Simulation summary

F-doped amorphous Ga-Zn-O (one F_O, Ga:Zn = 1:5), site: O, original bonds: Zn 1.96/2.00/2.02/2.03 Å, Fermi level: CBM, reference states: ½F₂ and ½O₂; HSE06 (relaxed in HSE06) (remark: a learned potential made the glass; not checked against measurements; one site in one model); charged-state formation energy (q = +1): -0.43 eV
4H-SiC, nearest-neighbor V_Si–V_C pair, polytype 4H, defect charge 0, total spin 1, occupying hexagonal silicon and quasicubic carbon lattice sites, point group close to Cs; r2SCAN on HSE06 geometries (remark: such values missed their lab check; the ground state is unsure; not corrected for spin contamination; values under 150 MHz may be the supercell's); DSS: 1954 MHz; magnitude of the transverse zero-field splitting from dipolar spin-spin coupling alone: 77 MHz
bare Ru(0001) surface, (benzene)(1,3-cyclohexadiene)ruthenium adsorbed on a full inhibitor layer of bis(dimethylamino)dimethylsilane (bound by SiMe2(NMe2)2 → SiC6H17N2* + ½ H2; 1.9 per nm²), less one molecule per cell,, A = 1.57 nm² per cell; r2SCAN+rVV10 (remark: not checked against measurements); molecular adsorption energy (negative if bound): -2.06 eV
one Ti atom on free-standing monolayer GaSe with one Se vacancy in the upper face; r2SCAN+rVV10 (remark: not checked against measurements; may not be converged; a trap on the path costs more to leave; from below, a trap on the path costs more to leave; leaving the opening costs more); energy barrier for penetration through the sheet from above, measured from the landing site: 1.26 eV; penetration barrier from below, relative to the landing site: 0.12 eV
ordered Hf₀.₅Zr₀.₅O₂ in P1̄, Y_Hf, alloy with an ordered atomic arrangement; DD-RSH-CAM; r_min(Y–O), charge state q = +1: 2.17 Å; magnitude of the Y displacement from its lattice site for defect charge +1: 0.18 Å; r_min(Y–O), charge state q = -1: 2.17 Å; magnitude of the Y displacement from its lattice site for defect charge -1: 0.04 Å
acidic In–Sb hydrolysis (cluster: InCl₂(H₂O)-SbH₂, model for: InSb, etchant: aq. H₃O⁺), 3 extra explicit H2O, [etchant] = 1 M, hydrolysis pathway; r2SCAN-D4/SMD//B3LYP-D4 (remark: this method missed its lab check; includes the metal's uptake of water; the metal may hold too few waters); G_rel of the reactant complex (RC) at 25 °C, with the infinitely separated reactants set to zero: 24.5 kJ mol⁻¹; Gibbs energy of the first transition state relative to the separated reactants (2 H transfers, 25 °C): 101.3 kJ/mol; free energy of the intermediate with respect to the isolated reactants at 25 °C (bond unbroken, no new group on the metal center except water): 51.0 kJ mol⁻¹; Gibbs energy ΔG of the post-reactive complex relative to the reactants at infinite separation (25 °C): 39.9 kJ mol⁻¹
reaction ZrH(g) → Zr(g) + H(g); B2GP-PLYP-D3(BJ)//ωB97X-D3(BJ) (remark: not checked against measurements; a ground state's spin is unsure; an atom's spin-orbit lowering may be too small); bond dissociation energy at 0 K: 2.38 eV
one Na atom adsorbed on free-standing monolayer graphene with a pentagon-heptagon grain boundary of tilt angle 21.8°, relaxed adsorption geometry; r2SCAN+rVV10; QB(Na): 0.92 e; r_min(Na–C): 2.58 Å
amorphous InGaZnO4, Ga atom (bonded to 5 O; to 4 O without the defect; 2.53 Å from the defect) at interstitial H (charge +1; as a hydroxyl; nearest metals Ga at 2.5 Å, Zn at 2.5 Å, Zn at 2.7 Å, Ga at 2.7 Å and Ga at 2.8 Å); r2SCAN (remark: such values missed their lab check; a learned potential made the glass; includes a lasting rearrangement of the glass); ⁷¹Ga C_Q: -19.6 MHz; EFG tensor asymmetry: 0.70
solid Cu(C7H12NS2)2 (C7H12NS2 has SMILES S=C([S-])N1CCCCCC1), molecular crystal, space group P21/c, Z = 2 in the primitive cell; rev-vdW-DF2 (remark: this method missed its lab check on differences between like compounds; this functional's sublimation energies depend on the pseudopotentials); sublimation energy excluding zero-point and thermal contributions: 191.2 kJ mol⁻¹; molar enthalpy of sublimation at T = 298 K, taken as the electronic sublimation energy minus 2RT: 186.3 kJ mol⁻¹; rigid-molecule static sublimation energy (in-crystal molecular geometry): 200.8 kJ mol⁻¹; energy of the gas-phase optimised molecule relative to the isolated molecule in its crystal conformation: -9.6 kJ mol⁻¹
regular Al-O bond near the interface of Al2O3 on GaN(0001), 1.6 Å into the amorphous Al2O3 from interface 1, the Ga face, (0001), of GaN against Al2O3, total charge 0, reaction: among the atoms of Al-O + H2, a step that breaks Ga-O, O-Al and H-H and forms Ga-H and O-H; RPBE (remark: one path at one site in one model; not checked against measurements); energy of reaction (final minus initial state): 0.58 eV
an extra K atom in hydrogenated amorphous silicon carbonitride (SiCN:H) with 21% H, charge +1, Fermi level at mid-gap, mean over cells' lowest sites; r2SCAN+rVV10 on r2SCAN geometries (remark: not checked against measurements; the glass is a bond-switching model; the guest binds to a flaw of the glass in some cells; the glass settled further in some cells); E_sol vs. bulk K: -1.33 eV; solution energy relative to a free K atom: -2.25 eV
an extra Ru atom in amorphous Ru50Ti50, relaxed from the largest voids, mean over sites; r2SCAN (remark: this method missed its lab check; a learned potential made the glass; some hops don't start from their lowest state; the glass settled further at some sites; some hops end in hardly any well; single hops understate the barrier to diffusion); minimum migration energy for one hop: 1.03 eV
fluorinated monoclinic HfO₂(1̄11) surface with 18.3 F atoms per nm², one impact of a neutral 35 eV Ar atom, incident along the normal, aimed at a point 0.1 Å from the middle of the widest gap between the top atoms, on a line that passes 1.73 Å from F 1.0 Å above the top and 1.85 Å from F 0.3 Å above the top, slab at 0 K; r2SCAN molecular dynamics (remark: not checked against measurements; one trajectory, not a mean); number of the slab's bonds left broken (between the atoms that remain, after relaxing): 0.00
Nb on Mo's site beside an adatom of H in free-standing monolayer 2H-MoSe2; r2SCAN+rVV10 (remark: the same atoms are lower as another defect; not checked against measurements); association energy (energy cost of separating the pair) for neutral defects: 1.29 eV
amorphous In-Ga oxide (In:Ga = 1:1), 13 O atoms (those within 4 Å of the defect) at an O vacancy holding one H (charge +1; as H on metal; the missing O was bonded to 1 In and 3 Ga; nearest metals Ga at 1.8 Å, In at 2.0 Å, Ga at 2.5 Å, Ga at 2.7 Å and Ga at 3.0 Å); r2SCAN (remark: not checked against measurements; a learned potential made the glass; without the cell's charged background, about 0.2 eV higher per unit of positive charge); initial-state ⟨EB(defect) − EB(no defect)⟩ for the O 1s level of the same atoms: 0.12 eV